## Cs$_2$LiLuAs$_2$ (Ibam)
r2SCAN+rVV10 results
energy above hull (E$_{hull}$): 0.0 meV atom⁻¹
cohesive energy per atom: 3.30 eV per atom
mass density: 5.15 g/cm3

## Sr3Ir2C (C2/c)
r2SCAN results
Sr-4d N(E$_F$) per eV per Sr atom: 0.35
Ir-5d N(E$_F$) per eV per Ir atom: 0.36
C-2p N(E$_F$) per eV per C atom: 0.46